Q: What does HSE06 hybrid DFT give for SnMgNa2S4 [I-42m, tetragonal]?
A: The formation energy is -1.03 eV per atom.

Task: estimate the HSE12 result for Co2Fe3Mn2 [Cm, monoclinic] (applied [010]–[001] shear of +3.6%).
Answer: density of states within about 0.2 eV of the Fermi level 0.219 states/eV per atom, spin polarisation near the Fermi level -14.90 % and largest spin moment on one atom 3.663 μB

Q: What does PBEsol0 give for TlK2CsCl4 [P2/m, monoclinic]?
A: The computed smallest direct gap is 5.677 eV and the median energy of the optical transitions is 10.81 eV.

Task: estimate the r2SCAN meta-GGA result for PtCo4Fe [F-43m, cubic] (lattice fixed to that of NbCo4Pt).
Answer: net magnetic moment 1.86 μB per atom

Q: What does PBEsol+DMFT give for Ru6Mo [C2/m, monoclinic]?
A: The largest lasting moment of a d shell in the paramagnet is 0.151 μB, the largest instantaneous moment of a d shell is 1.772 μB and the mass enhancement of the quasiparticles is 1.212.

Task: estimate the r2SCAN meta-GGA result for In2Pu [Cmmm, orthorhombic] (+1.5% isotropic strain within the (100) plane) (remark: not the ground state; doubtful: it relaxed to a cell whose proportions differ from the given one's by over 8%).
Answer: density of states within about 0.4 eV of the Fermi level 1.337 states/eV per atom, largest spin moment on one atom 5.340 μB, energy relative to the unstrained cell 0.276 meV/atom and mean in-plane stress, positive in tension 1.336 GPa

Q: What does r2SCAN meta-GGA give for AuMgSb [F-43m, cubic]?
A: The density of states within about 0.2 eV of the Fermi level is 0.141 states/eV per atom.

Q: What does DFT (PBEsol) give for Sc2CdO4 [P-42m, tetragonal]?
A: The hole mass (harmonic mean over directions) is 1.889 m_e, the shear modulus (Hill average) is 21.89 GPa, the Young's modulus (Hill average) is 59.94 GPa, the elastic constant C11 is 98.87 GPa and the elastic constant C12 is 82.11 GPa.

Task: estimate the SCC-DFTB+LJ (tight binding) result for C22H12S2 [P1, triclinic].
Answer: computed smallest direct gap 1.612 eV

Q: What does BEEF-vdW give for Bi2Zn2Ba [I4/mmm, tetragonal]?
A: The density of states within about 0.2 eV of the Fermi level is 0.273 states/eV per atom.

Task: estimate the GW (G₀W₀@r²SCAN) result for Sn2Hf2S7Se [P3m1, trigonal].
Answer: computed band gap 1.68 eV

Task: estimate the PET-OMat-S (machine-learned potential) result for InCu4Cd [F-43m, cubic].
Answer: lowest optical phonon at the zone centre (negative if imaginary) 75.80 cm⁻¹